First-principles data

bare Ge(111), with adatoms and rest atoms (2×2), etch step Cl2(g) → 2 Cl (each on 1 Ge) (Cl2 breaking its Cl-Cl bond), cell area 1.66 nm² by r²SCAN+rVV10 (remark: its k-points omit Γ, so the gap may be too wide) -> energy of the highest occupied state of the initial slab, referenced to vacuum -4.79 eV, vacuum-aligned LUMO level of the starting slab -4.20 eV
hydroxylated α-cristobalite SiO₂(101) (single silanols, 4.9 OH/nm²), reaction O-SiH2I* + N2O → O-SiHI(OH)* + N2 (oxidant's insertion; following O-H* + SiH2I2 → O-SiH2I* + HI; the grafted Si is bonded to one O of the surface), cell area 1.63 nm² by r²SCAN+rVV10 -> energy of the slab's highest occupied state with respect to vacuum prior to reaction -7.12 eV, E_LUMO − E_vac of the slab before reaction -1.46 eV, change in outward dipole moment per cell from the initial surface to the transition state 0.08 e Å, TS partial charge on the reacting Si atom (Hirshfeld partitioning) 0.35 e